{"compound": "2H-AlN", "system": "(Mg(Al) + Zn(Al)) complex, charge +1, spin 3/2, about C1 symmetry, nucleus: N with 3 Al at 1.88 to 1.92 Å and 1 Zn at 2.02 Å, 6.11 Å from the atom with the most spin", "method": "DD-PBE0 on HSE06 geometries", "remark": "the ground state is unsure", "isotropic ¹⁴N hfcc [MHz]": 4.24, "dipolar hyperfine coupling T of ¹⁴N (A∥ = A_iso + 2T) [MHz]": 6.61, "¹⁴N quadrupole coupling constant e²qQ/h [MHz]": 3.94, "spin density integrated over the atom's Voronoi cell [electrons]": 0.419}
{"compound": "wurtzite GaN", "system": "(Fe(Ga) + N(i)) complex, charge +1, spin 5/2, about C1 symmetry, nucleus: N with 1 N at 1.25 Å, 1 Fe at 1.90 Å and 1 Ga at 1.91 Å, part of the defect, 1.9 Å from the atom with the most spin", "method": "PBEsol on HSE06 geometries", "remark": "a state with opposed spins is lower; not HSE06's ground state", "isotropic ¹⁴N hfcc [MHz]": 4.56, "dipolar hyperfine coupling T of ¹⁴N (A∥ = A_iso + 2T) [MHz]": 5.70, "spin density integrated over the atom's Voronoi cell [electrons]": 0.478}
{"compound": "BN", "space_group": "F-43m", "system": "O on N's site next to a vacancy of B, charge 0, spin 1, about C3v symmetry, nucleus: N with 3 B at 1.51 to 1.52 Å, with the most spin, mean of 3 alike", "method": "HSE06 hybrid DFT", "isotropic ¹⁴N hfcc [MHz]": 26.0, "dipolar hyperfine coupling T of ¹⁴N (A∥ = A_iso + 2T) [MHz]": 14.4, "¹⁴N quadrupole coupling constant e²qQ/h [MHz]": 1.67, "EFG asymmetry parameter η": 0.09, "spin density integrated over the atom's Voronoi cell [electrons]": 0.540, "l = 0 projected spin population in the atom's PAW sphere [electrons]": 0.025}
{"compound": "β-Si3N4", "space_group": "P6_3/m", "system": "Cd(Si) defect, charge 0, spin 1, about Cs symmetry, nucleus: N with 3 Si at 1.74 to 1.77 Å, 2.86 Å from the atom with the most spin, mean of 2 alike", "method": "r2SCAN on HSE06 geometries", "remark": "in a test radical the isotropic part was over 25% off the all-electron value", "isotropic ¹⁴N hfcc [MHz]": 2.84, "dipolar hyperfine coupling T of ¹⁴N (A∥ = A_iso + 2T) [MHz]": 2.09}